{"compound": "CuAu-ordered GaAlAs2", "space_group": "P-4m2", "system": "Ni on Al's site, an ordered alloy", "method": "HSE06", "remark": "a charge may not be stable; this method missed its lab check", "minimum stable charge state [e]": -2}
{"compound": "rhombohedral lithium niobate", "space_group": "R3c, No. 161", "system": "Pt_{i}", "method": "HSE06", "remark": "a lower state may be missing; a further charge may be stable; this method missed its lab check", "minimum stable charge state [e]": -2}
{"compound": "paratellurite (tellurium dioxide)", "system": "Ag_{i}", "method": "DD-RSH-CAM", "remark": "a lower state may be missing; this method missed its lab check", "minimum stable charge state [e]": -1}
{"compound": "AlSb", "space_group": "F-43m", "system": "Nb on Al's site", "method": "HSE06", "remark": "a charge may not be stable; a further charge may be stable", "minimum stable charge state [e]": -2}
{"compound": "ordered In0.25Al0.75As", "space_group": "P-43m, No. 215", "system": "Cr_{In}, ordered alloy", "method": "r²SCAN with HSE06 band edges", "remark": "a charge may not be stable; this method missed its lab check", "minimum stable charge state [e]": -2}
{"compound": "ferroelectric strontium bismuth tantalate", "system": "Mn_{Sr}", "method": "r²SCAN with HSE06 band edges", "remark": "a further charge may be stable; this method missed its lab check", "minimum stable charge state [e]": 0.00}
{"compound": "A-lanthanum oxide", "system": "Pt_{La}", "method": "HSE06", "remark": "a further charge may be stable", "minimum stable charge state [e]": -3}
{"compound": "ferroelectric lithium tantalate", "system": "Nb_{Ta}", "method": "HSE06", "remark": "a charge may not be stable; a further charge may be stable", "minimum stable charge state [e]": -2}
{"compound": "GaAl7N8", "space_group": "Cm", "system": "Au on Al's site, an ordered alloy, on the 2a site with 4 N neighbours at a mean 1.90 Å", "method": "DD-RSH-CAM", "remark": "a further charge may be stable", "minimum stable charge state [e]": -2}
{"compound": "CaF2", "space_group": "Fm-3m", "system": "interstitial Au", "method": "HSE06", "remark": "a lower state may be missing; the guest may have taken a host atom's site; a further charge may be stable; this method missed its lab check", "minimum stable charge state [e]": -1}
{"compound": "rhombohedral yttrium oxyfluoride", "system": "Pt_{Y}", "method": "r²SCAN with HSE06 band edges", "remark": "a further charge may be stable", "minimum stable charge state [e]": -3}
{"compound": "zinc-blende boron phosphide", "space_group": "F-43m, No. 216", "system": "K_{B}", "method": "r²SCAN with HSE06 band edges", "remark": "a charge may not be stable", "minimum stable charge state [e]": -2}
{"compound": "ordered Mg0.75Cd0.25Te", "space_group": "P-43m, No. 215", "system": "Si_{Cd}, ordered alloy", "method": "r²SCAN+rVV10 with HSE06 band edges", "remark": "a charge may not be stable", "minimum stable charge state [e]": -1}
{"compound": "Al7BN8", "space_group": "Cm, No. 8", "system": "Ir_{B}, ordered alloy", "method": "r²SCAN with HSE06 band edges", "remark": "a charge may not be stable; the carriers may be the host's own", "minimum stable charge state [e]": -4}
{"compound": "zinc-blende gallium phosphide", "space_group": "F-43m, No. 216", "system": "Pd_{Ga}", "method": "HSE06", "remark": "a charge may not be stable", "minimum stable charge state [e]": -3}
{"compound": "stibnite antimony trisulfide", "system": "F_{i}", "method": "HSE06", "remark": "a lower state may be missing; this method missed its lab check", "minimum stable charge state [e]": -1}
{"compound": "cubic strontium titanate", "system": "Co_{Sr}", "method": "HSE06", "remark": "this method missed its lab check", "minimum stable charge state [e]": 0.00}
{"compound": "h-boron nitride", "space_group": "P63/mmc, No. 194", "system": "P_{i}", "method": "DD-RSH-CAM", "remark": "a lower state may be missing; a further charge may be stable; this method missed its lab check", "minimum stable charge state [e]": -3}
{"compound": "ordered In0.5Al0.5P", "space_group": "P-4m2, No. 115", "system": "Pt_{Al}", "method": "r²SCAN with HSE06 band edges", "minimum stable charge state [e]": -2}
{"compound": "Ga3AlP4", "space_group": "P-43m", "system": "Na on Ga's site, an ordered alloy", "method": "r²SCAN with HSE06 band edges", "minimum stable charge state [e]": -2}
{"compound": "rock-salt lead selenide", "system": "Sn_{Se}", "method": "r²SCAN+rVV10 with HSE06 band edges", "remark": "a further charge may be stable; a lower state may be missing; this method missed its lab check", "minimum stable charge state [e]": -2}
{"compound": "galena (lead sulfide)", "space_group": "Fm-3m, No. 225", "system": "Mo_{Pb}", "method": "r²SCAN+rVV10 with HSE06 band edges", "remark": "a further charge may be stable; this method missed its lab check", "minimum stable charge state [e]": 0.00}
{"compound": "tetragonal perovskite lead titanate", "system": "Pt_{Pb}", "method": "r²SCAN with HSE06 band edges", "remark": "a further charge may be stable", "minimum stable charge state [e]": 0.00}
{"compound": "alpha-germanium selenide", "space_group": "Pnma, No. 62", "system": "Ta_{Ge}", "method": "DD-RSH-CAM", "remark": "a further charge may be stable", "minimum stable charge state [e]": -1}
{"compound": "ordered GeSe0.25S0.75", "space_group": "P-1, No. 2", "system": "Pd_{i}, ordered alloy", "method": "DD-RSH-CAM", "remark": "a lower state may be missing; a further charge may be stable; this method missed its lab check", "minimum stable charge state [e]": 0.00}
{"compound": "yttrium aluminum nitride YAl3N4", "space_group": "Cm, No. 8", "system": "Ba_{Al}, alloy with ordered site occupancy, 2a crystallographic site with 4 adjacent nitrogen atoms, 1.96 Å away on average", "method": "HSE06", "remark": "a further charge may be stable; not checked against measurements", "minimum stable charge state [e]": -1}
{"compound": "ordered GeSe0.75S0.25", "space_group": "P-1, No. 2", "system": "Ti_{Ge}, ordered alloy, Wyckoff position 2i with 1 S and 2 Se neighbors at an average distance of 2.53 Å", "method": "HSE06", "remark": "a charge may not be stable; a further charge may be stable; this method missed its lab check", "minimum stable charge state [e]": -2}
{"compound": "rutile germanium dioxide", "space_group": "P42/mnm, No. 136", "system": "Fe_{i}", "method": "HSE06", "remark": "a lower state may be missing; a further charge may be stable; this method missed its lab check", "minimum stable charge state [e]": 0.00}
{"compound": "ordered Hf0.5Zr0.5O2", "space_group": "P21, No. 4", "system": "Ti_{Hf}, ordered alloy", "method": "r²SCAN with HSE06 band edges", "remark": "a charge may not be stable; the carriers may be the host's own; a further charge may be stable; this method missed its lab check", "minimum stable charge state [e]": -4}
{"compound": "α-AlF3", "space_group": "R-3c", "system": "Bi on Al's site", "method": "r²SCAN with HSE06 band edges", "minimum stable charge state [e]": -2}
{"compound": "1T-hafnium disulfide", "system": "Pb_{Hf}", "method": "HSE06", "minimum stable charge state [e]": -2}
{"compound": "ordered Mg0.25Zn0.75Se", "space_group": "P-43m, No. 215", "system": "Nb_{Zn}, ordered alloy", "method": "r²SCAN with HSE06 band edges", "minimum stable charge state [e]": 0.00}